Task: estimate the r2SCAN result for L21 Co2GaHf.
Answer: formation energy -0.47 eV/atom

Q: What does r2SCAN give for LuO3V perovskite?
A: The largest atomic moment is 1.50 μB, the magnetisation is 0.43 T and the lead of parallel spins over the best other order is 7 meV per magnetic atom.
In the lab, it shows an ordered moment of 1.18 μB (distorted perovskite, for V, 4.2 K, neutron diffraction).

Q: What does r2SCAN give for CuNi3O6 [Cmmm, #65]?
A: The transmittance of daylight through a film 10 nm thick is 27 %, the plasmonic quality −ε1/ε2 at 633 nm is 0.00, the reflectance at 633 nm is 51 %, the contrast of the reflectance between polarisations at 633 nm is 12 points, the mean ε2 of the transitions between bands from 800 to 2500 nm is 15.8 and the mean absorption of a small sphere in water from 700 to 1350 nm is 4.2 μm² per μm³.

Q: What does r2SCAN+rVV10 give for ordered As2Se1.5S1.5 [P21/m, #11]?
A: The shear modulus is 11 GPa and the Young's modulus is 29 GPa.

Task: estimate the r2SCAN result for MoN4Sc3 [P-1, #2] (temperature: 300, grain: 20) (remark: without scattering by electrons).
Answer: lattice thermal conductivity in its best direction at 300 K by the Boltzmann equation in r2SCAN 23.11 W/(m K), mean lattice thermal conductivity with one isotope of each element at 300 K by the Boltzmann equation in r2SCAN 20.88 W/(m K), lattice thermal conductivity along a at 300 K by the Boltzmann equation in r2SCAN 23.07 W/(m K), lattice thermal conductivity along b at 300 K by the Boltzmann equation in r2SCAN 20.16 W/(m K) and lattice thermal conductivity along c at 300 K by the Boltzmann equation in r2SCAN 17.82 W/(m K)

Q: What does Boltzmann equation in PET-OMat, on a structure that the potential relaxed and DFT didn't give for AgCrO4 [P-1, #2] (temperature: 300)?
A: The mean width of the phonons, as a share of their frequency, at 300 K by the Boltzmann equation in a learned potential is 5.21 %, the share of the lattice thermal conductivity that is tunnelling between modes at 300 K by the Boltzmann equation in a learned potential is 15.34 %, the share of the heat-carrying phonons' scattering that is by four-phonon collisions at 300 K by the Boltzmann equation in a learned potential is 24.3 % and the free path beyond which half of the heat is carried at 300 K by the Boltzmann equation in a learned potential is 11.9 nm.

Q: What does r2SCAN give for AgGaSe4Zn2 [I-42m, #121]?
A: The bulk modulus is 62 GPa.

Q: What does r2SCAN with independent particles and HSE06's gap give for In4Se3 [Pnnm, #58]?
A: The spread of the onset of absorption between polarisations is 0.78 eV, the electronic permittivity by independent particles is 12.32, the limiting solar efficiency of a film 500 nm thick is 17.3 % and the absorption coefficient at 589 nm is 21.90 per μm.